* solid Al(iPr-guan)(NMe2)2, molecular crystal, space group P21/c, 4 formula units per primitive cell: rev-vdW-DF2 mean Al-N bond length 1.875 Å, shortest intermolecular H-H contact 2.27 Å, shortest intermolecular C-H contact 2.85 Å, shortest intermolecular C-C contact 3.49 Å
* gaseous PhNMe2, name: N,N-dimethylaniline: B2GP-PLYP-D3(BJ)//ωB97X-D3(BJ) (remark: spin-contaminated) vertical ionization energy 7.38 eV, adiabatic ionization energy 7.21 eV
* Pca2_1 Hf0.5Zr0.5O2 (101) slab in vacuum (7 cation layers), polar axis along c, alternating Hf and Zr planes, clean surfaces: r2SCAN on r2SCAN+rVV10 geometries (remark: not checked against measurements) energy of the crystal that it was cut from relative to the bulk monoclinic (P21/c) phase 54.6 meV per cation, vacuum level at the polarization's positive face minus that at its negative face -1.92 eV
* amorphous-phase Al2O3, one H2O molecule: transition-state theory on PBE0-D3(BJ) on r2SCAN+rVV10 geometries (remark: not checked against measurements; a learned potential made the glass; for the intact gas, which may also react with the glass; may be too low, as a cell with no path isn't counted; uncertain by an order of magnitude or more; a real film may be far more permeable; in some cells the gas reacts beyond the saddle, or a lower path may be missing) log10 of the permeability in mol/(m s Pa) (dilute gas, 200 °C, median from one cell) -39.1, log10 of the permeability in mol/(m s Pa) (dilute gas, 400 °C, median from one cell) -32.3
* the reaction cyclo[C(O)CH2CH2CHCHCH2CH2CH]* + O* → cyclo[C(O)CH2CHCHCHCH2CH2CH]* + OH* on Cu(111): optB88-vdW//rev-vdW-DF2 (remark: the same calculation in rev-vdW-DF2 missed its lab check) activation barrier from the separately adsorbed reactants 0.58 eV
* thermal ALD of Mo on Mo(110) from MoOF4, then HCOOH, doses: 10 Pa for 2 s then 100 Pa for 10 s, with 5 s purges: a mean-field microkinetic model on r2SCAN+rVV10//rev-vdW-DF2 (worse than guessing on published processes) (remark: this model missed its lab check; saturation is unsure, as dense layers rebuild the surface; no growth of Mo, with solid MoO2 favoured; that may be false, as this functional puts deposition too far uphill) net Mo growth per cycle (400 °C) 0.00 atoms/nm²
* Re2Al (I4/mmm), 0.2 at.% excess Re: RPBE + dilute-defect thermodynamics (remark: the same calculation in r2SCAN missed its lab check on diffusion in compounds; the path's top is no true saddle, so the barrier is a little low) effective activation energy at 300 °C of diffusion by the Re vacancy, formation plus migration (in the basal plane) 4.78 eV
* gaseous IrCl4, name: iridium tetrachloride: ωB97X-D3(BJ) Hirshfeld charge on the Ir atom 0.36 e, Hirshfeld charge on each Cl atom -0.09 e, Hirshfeld spin population on the Ir atom 1.90, Hirshfeld spin population on each Cl atom 0.28
* gaseous SbH2, name: antimony dihydride: binary-encounter-Bethe (BEB) theory on Hartree-Fock orbitals with an ωB97M-V threshold (remark: not checked against measurements) total electron-impact ionization cross section at 10 eV 0.236 Å², total electron-impact ionization cross section at 12 eV 0.895 Å², total electron-impact ionization cross section at 15 eV 2.09 Å², total electron-impact ionization cross section at 20 eV 3.60 Å², total electron-impact ionization cross section at 30 eV 5.28 Å², total electron-impact ionization cross section at 50 eV 5.99 Å²
* amorphous Ga-Zn oxide (Ga:Zn = 1:2), Zn atom (bonded to 2 O and 2 H; to 4 O without the defect; 1.64 Å from the defect) at an O vacancy holding two H (charge 0; as two H on metals; the missing O was bonded to 1 Ga and 3 Zn; nearest metals Zn at 1.6 Å, Ga at 1.9 Å, Zn at 1.9 Å, Zn at 3.0 Å and Zn at 3.2 Å): r²SCAN (remark: such values missed their lab check; a learned potential made the glass) quadrupole coupling C_Q of ⁶⁷Zn -18.4 MHz, field-gradient asymmetry η 0.57
* a-SiO2 with a low mass density, one HF molecule, at one supercell's bottleneck, ringed by 13 Si and 13 O atoms and centred 2.92 Å from the nearest atom of the empty host, with a closest H–O contact of 2.60 Å: transition-state theory on r2SCAN+rVV10 (remark: not checked against measurements; the glass is a bond-switching model; may hold only below about 10^4 Pa; a lower path may be missing; uncertain by an order of magnitude or more; a real film may be far more permeable) log10 of the permeability in mol/(m s Pa) (that cell's, dilute gas, 25 °C) -9.9
* 4H-SiC, complex formed by a nitrogen-on-carbon substitution and an interstitial hydrogen atom, 4H polytype, charge 0, Cs symmetry, local vibrational mode: the 3rd highest of 4: HSE06 at r2SCAN's lattice harmonic wavenumber 1334 cm-1
* In-Zn-O in the amorphous phase (In:Zn at. ratio 5:1), O atom (bonded to 3 In and 1 Zn; 3.55 Å from the defect) at an O vacancy holding two H (charge +2; as one H on metal and a hydroxyl; the missing O was bonded to 3 In; nearest metals In at 2.1 Å, In at 2.1 Å, In at 2.3 Å, In at 3.4 Å and In at 3.6 Å): r²SCAN (remark: not checked against measurements; a learned potential made the glass; includes a lasting rearrangement of the glass; without the cell's charged background, about 0.2 eV higher per unit of positive charge; with the core hole its sign may differ) initial-state O 1s binding-energy shift (relative to its element's mean in the defect-free film) 0.33 eV, initial-state O 1s binding-energy shift (relative to the same atom without the defect) -0.05 eV
* missing oxygen atom in amorphous In-Zn oxide with an In-to-Zn atomic ratio of 1:5, electron chemical potential at the CBM, ½O2 as the reservoir: r²SCAN (remark: a learned potential made the glass; not checked against measurements) standard deviation over samples of the lowest formation energy plus long-range migration barrier (charge +2) 0.20 eV
* MoO2(HCl)(NH)Cl on Mo/N-terminated β-Mo2N(001): optB88-vdW//rev-vdW-DF2 (remark: the same calculation in rev-vdW-DF2 missed its lab check; some starts fell apart, so it may be short-lived) formation energy (against Mo(s), HCl(g), NH3(g), H2O(g) and H2(g)) -5.32 eV
* In-Ga-O in the amorphous phase (In:Ga at. ratio 3:1), O atom (bonded to 3 In and 1 Ga; 2.79 Å from the defect) at interstitial H (charge -1; as H on metal; nearest metals In at 1.8 Å, In at 2.2 Å, In at 2.5 Å, In at 3.0 Å and In at 3.1 Å): HSE06 on r2SCAN geometries (remark: such values missed their lab check; a learned potential made the glass; usually not the lowest form at this charge) quadrupole coupling C_Q of ¹⁷O 2.80 MHz
* wurtzite ZnO (No. 186), potassium-on-zinc substitution, net spin moment: 1 μB for charge 0, 0 μB for charge -1: HISS (remark: this method missed its lab check) transition level above valence band (0/-1) 0.85 eV, transition level below conduction band (0/-1) 2.61 eV
* gas-phase dissociative electron attachment e⁻ + c-C4H7F → C4H6F (SMILES F[C]1CCC1) + H⁻, parent molecule: fluorocyclobutane: r2SCAN-D4//ωB97X-D3(BJ) (remark: not checked against measurements) thermochemical threshold energy at 0 K 3.28 eV
* Mn substituting for Al at the Σ3 (112)[1-10] symmetric tilt grain boundary in L12 Al3Sc, substituting on the most open Al site, one solute atom per 1.64 nm²: r²SCAN (remark: not checked against measurements) segregation energy from a substitutional site in bulk Al3Sc (negative if bound) 0.11 eV
* anatase TiO2 (I41/amd), Cu on Ti's site, charge +1, spin 2, about Cs symmetry, nucleus: O with 2 Ti at 1.92 Å and 1 Cu at 1.96 Å, 1.96 Å from the atom with the most spin: r2SCAN on HSE06 geometries (remark: a lower, rearranged state exists) net spin on the atom (in its Voronoi cell) 0.213 electrons
* perovskite BaTiO3 with 1 Ca for Ti and 1 O vacancy in 8 formula units, lowest arrangement found, stress-free, space group P1, pseudocubic axes a ≤ b ≤ c: r2SCAN+rVV10 (remark: not checked against measurements; a lower form of the perovskite cell exists; functionals give different space groups; includes local shifts around the defects) mean polar displacement of Ti along a 0.009 Å, mean polar displacement of Ti along b 0.067 Å, mean polar displacement of Ti along c 0.061 Å
* La-doped wurtzite AlN with La on 16.7% of cation sites, filling adjacent (0001) planes one after another, Al40La8N48 cell at its equilibrium lattice parameters: r²SCAN (remark: the same calculation in HSE06 missed its lab check) calculated band gap (counting any defect levels) 2.0 eV
* a-InGaZnO4 at a low density of 5.53 g/cm³, Zn atom (bonded to 4 O; 3.56 Å from the defect) at interstitial H (charge +1; as a hydroxyl; nearest metals In at 2.6 Å, Zn at 2.7 Å, In at 2.8 Å, Ga at 3.0 Å and In at 3.1 Å): r²SCAN (remark: such values missed their lab check; a learned potential made the glass) quadrupole coupling C_Q of ⁶⁷Zn -27.2 MHz, field-gradient asymmetry η 0.61
* gas-phase reaction Hf(CH2tBu)Cl3 → HfCl3 + CH2tBu: a collision-limit estimate on ωB97M-V//PBE0-D3(BJ) (remark: not checked against measurements) log10 of an upper bound on the high-pressure rate constant in s⁻¹ (200 °C) -14.8, log10 of an upper bound on the high-pressure rate constant in s⁻¹ (300 °C) -8.8, log10 of an upper bound on the high-pressure rate constant in s⁻¹ (400 °C) -4.6